Co3Cu6Ag2Au2Al6 [#139], (001) surface | r²SCAN | work function: 4.1 eV
Rh3Ir [#194], (30-31) surface | r²SCAN | work function: 5.1 eV
Ti3Al7 [#12], (310) surface | r²SCAN | work function: 4.2 eV
ScPtP [#62], (210) surface | r²SCAN | work function: 4.0 eV
CaRuAl2 [Cmcm], (010) surface | r²SCAN | work function: 2.3 eV
YHfIr2 [#225], (110) surface | r²SCAN | work function: 3.7 eV
SrZr2N3 [P-3m1], (01-13) surface | GGA-PBEsol | work function: 2.3 eV
TaPd3 [Pmmn], (021) surface | r²SCAN | work function: 4.7 eV
Fe3Pt [Pm-3n], (111) surface | r2SCAN+rVV10 | work function: 4.3 eV
Co2GeSi [#4], (20-1) surface, no spin | r²SCAN | work function: 4.8 eV
Mg3Pt [#194], (11-20) surface | r²SCAN | work function: 3.9 eV
Nb10O23 [#12], (20-1) surface | r²SCAN | work function: 3.9 eV
Re3B4 [#194], (10-11) surface | GGA-PBEsol | work function: 5.0 eV
TaW2Pd [#131], (212) surface | r²SCAN | work function: 4.3 eV
Li2Ti7N8 [#164], (0001) surface | r²SCAN | work function: 2.7 eV
HfZr2Ge [#86], (101) surface | r²SCAN | work function: 3.6 eV
tantalum monocarbide (TaC) [#194], (10-12) surface | r²SCAN | work function: 4.3 eV [lab value: TaC (Fm-3m): work function 3.8 eV]
cubic antiperovskite Ba3SnO, (211) surface | r2SCAN+rVV10 | work function: 2.1 eV
LaOsSiH2 [P63/mmc], (10-12) surface | GGA-PBEsol | work function: 3.8 eV
HfMo7 [#12], (111) surface | r²SCAN | work function: 3.9 eV
TiSi [Pnma], (001) surface | r²SCAN | work function: 4.0 eV
HfGeAs [#129], (001) surface | r²SCAN | work function: 5.1 eV
Mo3NiPt2 [#59], (001) surface, no spin | r²SCAN | work function: 5.2 eV
HfZr2 [#63], (010) surface | r²SCAN | work function: 3.8 eV
Pt3Ag2Au4 [P-3m1], (0001) surface | r2SCAN+rVV10 | work function: 5.3 eV
Zr5Pt2In4 [Pnma], (310) surface | r²SCAN | work function: 4.0 eV
Y3SiTe2 [C2/m], (100) surface | r2SCAN+rVV10 | work function: 3.3 eV
V5Se8 [P-1], (1-10) surface | GGA-PBEsol | work function: 5.0 eV
TaWSi4 [P4/mmm], (101) surface | r²SCAN | work function: 5.0 eV
CsCl-type ScPd, (110) surface | r²SCAN | work function: 3.6 eV
La2Ni3Ge5 [#72], (101) surface, no spin | r²SCAN | work function: 3.7 eV
Zr2Sn [#62], (210) surface | r²SCAN | work function: 4.2 eV